Computed values

Q: What does r²SCAN give for La<sub>3</sub>Sn<sub>4</sub>(010) surface (No. 63)?
A: The work function is 3.18 eV.

Task: estimate the r²SCAN, against HSE06's band edges result for interstitial Au in Mg3BN3 (P4/mmm).
Answer: defect's donor level, below the conduction-band bottom 0.21 eV and defect's deepest level, from the nearer band edge 0.21 eV

Task: estimate the r²SCAN result for interstitial N (N_i) in Sm2TmSi2 (P4/mbm) (remark: in a cell of 20 atoms).
Answer: binding energy of one added N atom 3.48 eV and volume that one added N atom takes up 2.6 Å³

Task: estimate the r²SCAN result for SrPd<sub>4</sub>Bi<sub>2</sub> (No. 136).
Answer: net moment 0.00 μB per atom

Q: What does DD-r²SCANH with spin-orbit coupling give for CsLuZnS3 (Cmcm)?
A: The calculated band gap is 4.50 eV.

Q: What does r²SCAN give for BiRhSe(110) surface (No. 198)?
A: The surface energy is 1.05 J/m².

Task: estimate the r²SCAN result for CrNi<sub>3</sub>Sb<sub>4</sub>(10-14) surface (No. 164).
Answer: surface energy 0.93 J/m²

Q: What does PET-MAD, on structures that it relaxed and DFT didn't give for Ta<sub>3</sub>Zn<sub>3</sub>C(111) surface (No. 227) (remark: on the Zn side of (111), with the saddle 0.56 eV below the gas)?
A: The barrier to splitting gaseous H2O by a learned potential, which relaxed the structures is 0.00 eV.

Q: What does r²SCAN give for Ti<sub>5</sub>N<sub>2</sub> (No. 15)?
A: The density is 4.83 g/cm³, the energy above competing phases is 30 meV/atom, the cohesive energy is 5.93 eV/atom and the states at Fermi level is 0.52 per eV per atom.

Task: estimate the r²SCAN result for the (20-1) surface of Zr6Sb2N (C2/m).
Answer: work function 3.78 eV

Q: What does the study of a defect (r²SCAN+rVV10, against HSE06's band edges) give for Pb on Sb's site in CuAu-ordered InGaSb2 (P-4m2)?
A: The defect's formation energy in mid-gap, under the growth that favours it is 0.78 eV.

Q: What does HSE06 give for Ga<sub>2</sub>Ti<sub>2</sub>O<sub>7</sub> (No. 14)?
A: The calculated least direct gap is 5.07 eV.

Task: estimate the DD-r²SCANH with spin-orbit coupling result for TaNbO5 (Pnma).
Answer: calculated band gap 4.99 eV

Q: What does r²SCAN give for HfIr (No. 11)?
A: The net moment is 0.00 μB per atom.

Task: estimate the r²SCAN+rVV10 result for NaSbBr<sub>4</sub> (No. 15).
Answer: net moment 0.00 μB per atom

Q: What does HSE06 give for PbY<sub>2</sub>O<sub>2</sub> (No. 139)?
A: The calculated band gap is 0.00 eV.